Calculated properties

Within r2SCAN + SOC, Ac2FeInO6 in C2/m is found to have a magnetocrystalline anisotropy coefficient of 0.14 MJ/m³. Within r2SCAN + SOC, NbCrGaC in P-3m1 is found to have a magnetocrystalline anisotropy coefficient of -0.19 MJ/m³ and a magnetocrystalline anisotropy energy of -0.063 meV per magnetic atom. Within r2SCAN meta-GGA, HgIrF$_6$ in R$\bar{3}$, no. 148 is found to have a theoretical band gap with SOC of 0.68 eV. Within GW (G0W0@r2SCAN), Cu2InBSe4 in I-4 is found to have a theoretical minimum direct band gap of 1.73 eV, a theoretical band gap with SOC of 1.67 eV and a theoretical minimum direct band gap with spin-orbit coupling of 1.67 eV. Within r2SCAN + SOC, SrMnPoO$_6$ in P312, no. 149 is found to have an orbital moment of Mn for c-axis magnetisation of -0.017 Bohr magnetons and a μ$_{orb}$ of Mn (spins ∥ [120]) of -0.018 Bohr magnetons. Within r2SCAN+rVV10, RbAuPuTe$_3$ in Cmcm, no. 63 is found to have an electric field gradient (EFG) V$_{zz}$ at gold nuclei of -5.16 ×10²¹ V/m² and a gold electric field gradient (EFG) asymmetry parameter of 0.26. La$_2$Ir$_2$Au in Immm, no. 71 was studied in r2SCAN meta-GGA, where its lanthanum electric field gradient (EFG) asymmetry parameter equals 0.58, its electric field gradient (EFG) V$_{zz}$ at iridium nuclei equals 31.8 ×10²¹ V/m² and its iridium electric field gradient (EFG) asymmetry parameter equals 0.53. Ge$_3$Te$_2$Se in P3m1, no. 156 was studied in r2SCAN + SOC (remark: The undoped crystal's own electrons and holes change the coefficient by 10 μV/K or more up to 10¹⁸ per cm³ at 600 K and up to 10¹⁹ at 900 K, and the second set's often at heavier doping and lower temperature too. Those values, of which some even have their sign reversed, hang on the gap, and on giving electrons and holes the same relaxation time. r2SCAN usually makes a gap too narrow. HSE06 gives these bands a gap of 0.57 eV), where its undoped thermopower at 900 K with ∇T along a equals -35 μV K⁻¹. Within r2SCAN meta-GGA, Sr$_3$Ir$_2$Ga$_9$ in Immm, no. 71 is found to have an electric field gradient (EFG) V$_{zz}$ at iridium nuclei of 18.5 ×10²¹ V/m², an iridium electric field gradient (EFG) asymmetry parameter of 0.31, an Ir quadrupolar coupling magnitude of 366 MHz and an Ir NQR frequency ν$_{NQR}$ (highest line) of 186 MHz. Within r2SCAN+rVV10, Mg$_2$HgZn$_2$Se$_5$ in I$\bar{4}$m2, no. 119 is found to have a Hg quadrupolar coupling magnitude of 76.8 MHz and a Hg NQR frequency ν$_{NQR}$ (highest line) of 38.4 MHz. Electrons in SrCaZnSbAs in Cmc21 was studied in HSE06 + SOC, where its (PF/τ)_max (600 K, abs(S) ≥ 100 μV/K) equals 11 ×10¹⁰ W/(m K² s). Within r2SCAN meta-GGA, Ca$_5$Sn$_2$As in I4/mcm, no. 140 is found to have a nearest-neighbour Sn–Sn distance of 2.88 Å, a Ca–Sn nearest-neighbor distance of 3.16 Å and a Ca–As nearest-neighbor distance of 3.34 Å.